DFT results

Calculations on a CO adlayer on the Al/Cu-terminated (101) surface of θ-CuAl2 (1.41 nm² surface supercell) with rev-vdW-DF2 (remark: not checked against measurements) yield a coverage-averaged adsorption energy at 0.7/nm², per adsorbate, negative when stable of -0.70 eV and a coverage-averaged adsorption energy at 4.3/nm², per adsorbate, negative when stable of -0.89 eV.